Calculated properties

optB88-vdW//rev-vdW-DF2 run on reaction Ru(EtCp)(dmpd)* + H* → Ru(EtCp)* + Hdmpd* on Ru(10-15), Hdmpd: 2,4-dimethyl-1,3-pentadiene, dmpd: 2,4-dimethylpentadienyl (remark: this method puts whole depositions too far uphill) finished: surface reaction energy ΔE, each adsorbate in its own cell = -1.73 eV